Simulation summary

(1̄11) surface of monoclinic HfO₂, originally clean, then F-substituted (O replaced by 2 F, 5.3 per nm²), recoil ejection of HfF4 from the surface, Hf at z_top − 1.86 Å (z_top = highest atom), HfF₄ kicked as one unit along the outward normal with its shared ligands, bonded to the surface via 3 Hf-O, 1 Hf-F and 4 F-Hf, A = 1.31 nm², T = 0 K, 15.76 eV recoil, single trajectory, fragment = kicked atoms + ligands that went with them − any that came off by r2SCAN molecular dynamics (remark: may be off, as the trajectory didn't conserve energy well) => total on-site magnetic moment of the departing fragment's atoms at 15.62 fs 0.00 μ_B, total on-site magnetic moment of the departing fragment's atoms at 34.13 fs 0.00 μ_B, total on-site magnetic moment of the departing fragment's atoms at 52.71 fs 0.00 μ_B, total on-site magnetic moment of the departing fragment's atoms at 76.64 fs 0.00 μ_B, total on-site magnetic moment of the departing fragment's atoms at 103.64 fs 0.00 μ_B, total on-site magnetic moment of the departing fragment's atoms at 133.47 fs 0.00 μ_B
(100) surface of aluminum, initially bare, with 18.9 chlorine atoms added per square nanometer, recoil ejection of AlCl2 from the surface, one trajectory at 0 K in a 1.27 nm² cell, AlCl₂ recoiling as a unit along the outward normal with 2.353 eV, with 2 Al-Cl bonds to the surface and Al 1.30 Å under the highest atom, departing fragment: kicked atoms with clinging ligands, less any broken away by r2SCAN molecular dynamics (remark: may be off, as the trajectory didn't conserve energy well) => total on-site magnetic moment of the departing fragment's atoms at 27.34 fs 0.00 μ_B, total on-site magnetic moment of the departing fragment's atoms at 58.51 fs 0.00 μ_B, total on-site magnetic moment of the departing fragment's atoms at 105.25 fs 0.00 μ_B, total on-site magnetic moment of the departing fragment's atoms at 362.38 fs 0.00 μ_B, total on-site magnetic moment of the departing fragment's atoms at 557.17 fs 0.00 μ_B, total on-site magnetic moment of the departing fragment's atoms at 716.89 fs 0.00 μ_B